compound & case & method & remark & m*$_e$,opt of the undoped host in the RBA at matched carrier density [m0] & rigid-band unscreened plasma energy of the pristine host at equal electron density [eV] \\
\hline
cubic BN (F-43m) with Ge on 3.12% of the B sites (2.7×10²¹ cm⁻³) & periodic array of neutral dopants, at the undoped r2SCAN lattice, no spin-orbit coupling & HSE06 on r2SCAN geometries & this method missed its lab check & 0.431 & 2.92 \\